Simulation summary

Within DFT-r2SCAN, tetragonal LaIn2Ge in P4/mmm is found to have a mean Bader charge (La) of 1.30 e, a mean Bader charge (In) of -0.23 e and a mean Bader charge (Ge) of -0.85 e.
tetragonal Sc2RuAl in P4/mmm was studied in DFT-r2SCAN, where its mean Bader charge (Sc) equals 1.45 e, its mean Bader charge (Ru) equals -1.88 e and its mean Bader charge (Al) equals -1.02 e.
orthorhombic Sc6Cu5Ag in Cmmm was studied in DFT-r2SCAN, where its mean Bader charge (Sc) equals 1.50 e, its mean Bader charge (Cu) equals -1.49 e and its mean Bader charge (Ag) equals -1.56 e.
Nb3Ag2 in I4/mmm was studied in DFT-r2SCAN, where its mean Bader charge (Nb) equals 0.35 e and its mean Bader charge (Ag) equals -0.52 e.
Within r2SCAN+U, monoclinic CuAuF6 in P2_1/c is found to have a mean Bader charge (Cu) of 1.51 e, a mean Bader charge (Au) of 1.93 e and a mean Bader charge (F) of -0.57 e.
Within DFT-r2SCAN, rhombohedral LaPdAgIn in R3m is found to have a mean Bader charge (La) of 1.52 e, a mean Bader charge (Pd) of -0.93 e, a mean Bader charge (Ag) of -0.62 e and a mean Bader charge (In) of 0.04 e.
Within DFT-r2SCAN, orthorhombic CeRh2O5 in Pnma is found to have a mean Bader charge (Ce) of 2.35 e, a mean Bader charge (Rh) of 1.40 e and a mean Bader charge (O) of -1.03 e.
hexagonal La4Pt3Te in P6_3/mmc was studied in DFT-r2SCAN, where its mean Bader charge (La) equals 1.57 e, its mean Bader charge (Pt) equals -1.67 e and its mean Bader charge (Te) equals -1.27 e.
Within r2SCAN+U, LaBiZnFeO6 in Pc is found to have a mean Bader charge (La) of 2.18 e, a mean Bader charge (Bi) of 2.13 e, a mean Bader charge (Zn) of 1.29 e, a mean Bader charge (Fe) of 1.87 e and a mean Bader charge (O) of -1.25 e.
Within DFT-r2SCAN, monoclinic AuAs2Te in P2/m is found to have a mean Bader charge (Au) of -0.25 e, a mean Bader charge (As) of 0.03 e and a mean Bader charge (Te) of 0.18 e.
Within r2SCAN+rVV10, rhombohedral K8I3BrCl4 in R-3m is found to have a mean Bader charge (K) of 0.84 e, a mean Bader charge (I) of -0.81 e, a mean Bader charge (Br) of -0.85 e and a mean Bader charge (Cl) of -0.86 e.
Within r2SCAN+U+rVV10, monoclinic CsFeI3 in C2/c is found to have a mean Bader charge (Cs) of 0.84 e, a mean Bader charge (Fe) of 1.08 e and a mean Bader charge (I) of -0.64 e.